{"formula": "2H-WSe2", "sg": "P6_3/mmc, no. 194", "case": "O-vacancy pair (O_Se–V_W), 2H, expt. lattice constants, q = -1, Cs defect symmetry", "xc": "DFT-PBEsol", "remark": "the ground state's spin is unsure", "average distance between the defect O atom and 2 neighboring W atoms [Å]": 1.950}